First-principles data

- Ba3SeS2 (P-3m1): r2SCAN+rVV10 root-mean-square displacement of Ba along one axis at 0 K 0.040 Å, root-mean-square displacement of Se along one axis at 0 K 0.046 Å, root-mean-square displacement of S along one axis at 0 K 0.057 Å
- LiTcO4·3H2O (P63mc, hexagonal): r2SCAN+rVV10 root-mean-square displacement of Li along one axis at 0 K 0.092 Å, root-mean-square displacement of Tc along one axis at 0 K 0.041 Å, root-mean-square displacement of O along one axis at 0 K 0.073 Å, root-mean-square displacement of H along one axis at 0 K 0.149 Å
- AlPSe4 (P-42c, tetragonal): r2SCAN+rVV10 root-mean-square displacement of Al along one axis at 0 K 0.058 Å, root-mean-square displacement of P along one axis at 0 K 0.050 Å, root-mean-square displacement of Se along one axis at 0 K 0.051 Å
- Ir3Si4 (Pnma, orthorhombic): r2SCAN meta-GGA root-mean-square displacement of Ir along one axis at 0 K 0.027 Å, root-mean-square displacement of Si along one axis at 0 K 0.044 Å
- Au2InGa2 (P63/mmc, hexagonal): r2SCAN meta-GGA root-mean-square displacement of Au along one axis at 0 K 0.036 Å, root-mean-square displacement of In along one axis at 0 K 0.041 Å, root-mean-square displacement of Ga along one axis at 0 K 0.046 Å
- CuAlHfS4 (Imma, orthorhombic): r2SCAN meta-GGA root-mean-square displacement of Cu along one axis at 0 K 0.050 Å, root-mean-square displacement of Al along one axis at 0 K 0.055 Å, root-mean-square displacement of Hf along one axis at 0 K 0.035 Å, root-mean-square displacement of S along one axis at 0 K 0.048 Å
- SiSeS (Ima2, orthorhombic): r2SCAN+rVV10 root-mean-square displacement of Si along one axis at 0 K 0.055 Å, root-mean-square displacement of Se along one axis at 0 K 0.053 Å, root-mean-square displacement of S along one axis at 0 K 0.063 Å
- Ba4AlSbO8 (Cmmm): r2SCAN meta-GGA root-mean-square displacement of Ba along one axis at 0 K 0.035 Å, root-mean-square displacement of Al along one axis at 0 K 0.048 Å, root-mean-square displacement of Sb along one axis at 0 K 0.028 Å, root-mean-square displacement of O along one axis at 0 K 0.058 Å
- Ba3MgUS6 (R-3c): r2SCAN+rVV10 root-mean-square displacement of Ba along one axis at 0 K 0.039 Å, root-mean-square displacement of Mg along one axis at 0 K 0.057 Å, root-mean-square displacement of U along one axis at 0 K 0.030 Å, root-mean-square displacement of S along one axis at 0 K 0.054 Å
- Dy3CuGeS7 (P63): r2SCAN meta-GGA root-mean-square displacement of Dy along one axis at 0 K 0.036 Å, root-mean-square displacement of Cu along one axis at 0 K 0.049 Å, root-mean-square displacement of Ge along one axis at 0 K 0.039 Å, root-mean-square displacement of S along one axis at 0 K 0.050 Å
- NaErS2 (R-3m): r2SCAN meta-GGA root-mean-square displacement of Na along one axis at 0 K 0.071 Å, root-mean-square displacement of Er along one axis at 0 K 0.034 Å, root-mean-square displacement of S along one axis at 0 K 0.050 Å
- pyrochlore Sm2Zr2O7: r2SCAN meta-GGA root-mean-square displacement of Sm along one axis at 0 K 0.036 Å, root-mean-square displacement of Zr along one axis at 0 K 0.033 Å, root-mean-square displacement of O along one axis at 0 K 0.057 Å